Calculated properties

ABC-type thermal ALD of Ir on Ir(111) (A = Ir(CH2CHCH2)3, B = NH3, C = H2), doses: 10 Pa for 2 s then 100 Pa for 10 s then 100 Pa for 10 s, with 5 s purges | a mean-field microkinetic model on rev-vdW-DF2 (worse than guessing on published processes) (remark: this model missed its lab check; the precursor already loosens a ligand as it lands; the model has no sink for the precursor's carbon, so any that stays limits growth; self-limited growth, with solid C favoured) | net Ir atom uptake per ALD cycle at 100 °C 0.36 atoms/nm² | net Ir atom uptake per ALD cycle at 200 °C 0.96 atoms/nm² | net Ir atom uptake per ALD cycle at 300 °C 1.1 atoms/nm²